Calculated properties

We ran transition-state theory on r2SCAN+rVV10 on one Xe atom in low-density a-SiO2 (at one cell's bottleneck, in a ring of 9 Si and 9 O atoms, centred 2.69 Å from the nearest atom of the undisturbed glass, closest contact Xe to O 3.06 Å) (remark: not checked against measurements; the glass is a bond-switching model; may hold only below about 10^4 Pa; the top is approximate, as no saddle converged; uncertain by an order of magnitude or more; a real film may be far more permeable) and found that its log10 of the permeability in mol/(m s Pa) (that cell's, dilute gas, 25 °C) is -19.2.